Computed values

crystal	case	functional	BE(Ir 4f7/2) relative to the Fermi edge with single-line experimental calibration [eV]	Ir 4f7/2 relative binding energy (substrate line set to zero) [eV]
Ir(111), with a quarter layer of O in fcc hollows (2×2)	surface Ir atom (bonded to O and 9 Ir, and to O of the adsorbate; 1.1 Å below the adsorbate-free surface's top heavy atom; one of 2 alike) beside intact adsorbed O2, coverage 0.98 per nm²	RPBE ΔSCF on r²SCAN+rVV10 geometries	60.98	0.18